Computed values

Formula, Symmetry, Case, Theory, Total gallium spin population [electrons], Total indium spin population [electrons], Total lithium spin population [electrons], Total oxygen spin population [electrons], Total zinc spin population [electrons]
InGaZnO₄ (indium gallium zinc oxide), P2/m, "Li on the Zn site (Li_Zn), S = 1/2 center in charge state 0, symmetry close to C1, host with ordered rows of Ga and Zn", PBEsol on HSE06 geometries, -0.01, 0.00, 0.00, 0.97, 0.05